Computed values

Formula & Functional & Remark & Adatom migration barrier for hopping in the most favorable direction [eV] \\
\hline
single ruthenium adatom on the (100) surface of copper with quarter-monolayer oxygen coverage & DFT (PBEsol) & not checked against measurements; a lower site may have been missed; the adatom is metastable, as it's lower once it enters or rearranges the surface; it may sink or react before it hops; functionals disagree on its spin; the added element's arrangement is assumed & 1.237 \\